First-principles data

transition-state theory on rev-vdW-DF2//r2SCAN+rVV10 run on non-crystalline SiO2 with 4.1 surface OH groups per square nanometer, reaction SiMe3(NHSiMe3) → hmds* + H* (by N-H scission, opening one of the surface's Si-O bonds; SiMe3(NHSiMe3) = hexamethyldisilazane), cell footprint 1.45 nm², gas pressure set to 10 Pa (remark: this method missed its lab check on sticking probabilities; one patch of a glass that a learned potential made; the adsorbed and transition states count from slightly different forms of the surface; the product can fall back, so it assumes a further step that takes 1 s; the slab has a lower form; with estimated vibrations) finished: log10 of the site-normalized net reaction rate in s⁻¹ at 150 °C, with competing channels neglected = -11.4, log10 of the site-normalized net reaction rate in s⁻¹ at 250 °C, with competing channels neglected = -12.3, log10 of the site-normalized net reaction rate in s⁻¹ at 350 °C, with competing channels neglected = -13.0, log10 of the site-normalized net reaction rate in s⁻¹ at 450 °C, with competing channels neglected = -13.5
transition-state theory on r2SCAN+rVV10 run on amorphous Si2N2O slab bearing NH2 (1.7 nm⁻²), OH (3.4 nm⁻²) and NH (3.4 nm⁻²), reaction O-H* + Hf(NEtMe)4 → O-Hf(NEtMe)3* + HNEtMe (Hf(NEtMe)4 = tetrakis(ethylmethylamido)hafnium), cell footprint 1.18 nm², gas pressure set to 10 Pa (remark: this method missed its lab check on sticking probabilities; an upper limit; crowded by its periodic images; its edge-sharing tetrahedra may be unusually reactive; no saddle was found; one patch of a glass that a learned potential made; the slab has a lower form) finished: log10 of the site-normalized net reaction rate in s⁻¹ at 150 °C, with competing channels neglected = 4.1, log10 of the site-normalized net reaction rate in s⁻¹ at 250 °C, with competing channels neglected = 4.1, log10 of the site-normalized net reaction rate in s⁻¹ at 350 °C, with competing channels neglected = 4.0, log10 of the site-normalized net reaction rate in s⁻¹ at 450 °C, with competing channels neglected = 4.0
transition-state theory on optB88-vdW//r2SCAN+rVV10 run on clean copper (111) surface, reaction [C12H28NSi]* + HfCl4 → Cl* + [C12H28NSi]HfCl3* at a full inhibitor layer of (dimethylamino)dimethyl(octyl)silane (bound by SiMe2(nOct)(NMe2) → SiC12H28N* + ½ H2; 1.3 per nm²), cell footprint 1.48 nm², gas pressure set to 10 Pa (remark: not checked against measurements; the product can fall back, so it assumes a further step that takes 1 s; with estimated vibrations) finished: log10 of the site-normalized net reaction rate in s⁻¹ at 150 °C, with competing channels neglected = -16.8, log10 of the site-normalized net reaction rate in s⁻¹ at 250 °C, with competing channels neglected = -15.9, log10 of the site-normalized net reaction rate in s⁻¹ at 350 °C, with competing channels neglected = -15.3
transition-state theory on optB88-vdW//r2SCAN+rVV10 run on bare TiN(100), reaction [C5H7O2]* + Ru(C6H6)(chd) → [C5H7O2]Ru(C6H6)* + chd (Ru(C6H6)(chd) = (benzene)(1,3-cyclohexadiene)ruthenium) at a full inhibitor layer of acetylacetone (enol) (bound by Hacac → C5H7O2* + ½ H2; 3.4 per nm²), less one molecule per cell,, 1.78 nm² cell, gas at 10 Pa (remark: not checked against measurements; a higher saddle may lie on the way; a spectator ligand has slipped on or left its metal; from a constrained structure, not a true saddle; its electronic state is in doubt; the separated products may be too high; with estimated vibrations) finished: log10 of the site-normalized net reaction rate in s⁻¹ at 150 °C, with competing channels neglected = -28.4, log10 of the site-normalized net reaction rate in s⁻¹ at 250 °C, with competing channels neglected = -23.1, log10 of the site-normalized net reaction rate in s⁻¹ at 350 °C, with competing channels neglected = -19.6
transition-state theory on r2SCAN+rVV10 run on bare Mo(110), reaction [C2H3O]* + Hf(NMe2)4 → NMe2* + [C2H3O]Hf(NMe2)3* (Hf(NMe2)4 = tetrakis(dimethylamido)hafnium) at a full inhibitor layer of acetic acid (bound by AcOH → C2H3O* + O* + ½ H2; 3.9 per nm²), 1.54 nm² cell, gas at 10 Pa (remark: not checked against measurements; the product can fall back, so it assumes a further step that takes 1 s; with estimated vibrations) finished: log10 of the site-normalized net reaction rate in s⁻¹ at 150 °C, with competing channels neglected = -10.0, log10 of the site-normalized net reaction rate in s⁻¹ at 250 °C, with competing channels neglected = -11.7, log10 of the site-normalized net reaction rate in s⁻¹ at 350 °C, with competing channels neglected = -12.9
transition-state theory on rev-vdW-DF2//r2SCAN+rVV10 run on 2×1 reconstruction of the Si0.5Ge0.5 (100) surface terminated with one hydrogen per dimerized atom, reaction Ge-H* + SiH4 → Ge-SiH3* + H2, cell footprint 1.22 nm², gas pressure set to 10 Pa (remark: this method missed its lab check on sticking probabilities; one random arrangement of the alloy) finished: log10 of the site-normalized net reaction rate in s⁻¹ at 150 °C, with competing channels neglected = -17.3, log10 of the site-normalized net reaction rate in s⁻¹ at 250 °C, with competing channels neglected = -13.5, log10 of the site-normalized net reaction rate in s⁻¹ at 350 °C, with competing channels neglected = -10.9, log10 of the site-normalized net reaction rate in s⁻¹ at 450 °C, with competing channels neglected = -9.0
transition-state theory on rev-vdW-DF2//r2SCAN+rVV10 run on clean ruthenium (0001) surface, reaction HfCp(NMe2)3 → C11H22HfN3* + H* (by C-H scission; HfCp(NMe2)3 = (cyclopentadienyl)tris(dimethylamido)hafnium) at a full inhibitor layer of trimethylamine (bound by NMe3 → C3H8N* + ½ H2; 3.2 per nm²), less one molecule per cell,, cell footprint 1.57 nm², gas pressure set to 10 Pa (remark: not checked against measurements; assumes that the H is carried off; with estimated vibrations) finished: log10 of the site-normalized net reaction rate in s⁻¹ at 150 °C, with competing channels neglected = -1.6, log10 of the site-normalized net reaction rate in s⁻¹ at 250 °C, with competing channels neglected = -2.6, log10 of the site-normalized net reaction rate in s⁻¹ at 350 °C, with competing channels neglected = -3.3
transition-state theory on r2SCAN+rVV10 run on non-crystalline HfO2 with 6.7 surface OH groups per square nanometer, reaction O-H* + Ru(chd)(CO)3 → O-Ru(CO)3(chd·H)* (Ru(chd)(CO)3 = tricarbonyl(1,3-cyclohexadiene)ruthenium), cell footprint 1.19 nm², gas pressure set to 10 Pa (remark: this method missed its lab check on sticking probabilities; a lower path may exist; includes a surface proton's move; one patch of a glass that a learned potential made; the product can fall back, so it assumes a further step that takes 1 s; with estimated vibrations) finished: log10 of the site-normalized net reaction rate in s⁻¹ at 150 °C, with competing channels neglected = -22.2, log10 of the site-normalized net reaction rate in s⁻¹ at 250 °C, with competing channels neglected = -20.7, log10 of the site-normalized net reaction rate in s⁻¹ at 350 °C, with competing channels neglected = -19.6, log10 of the site-normalized net reaction rate in s⁻¹ at 450 °C, with competing channels neglected = -18.9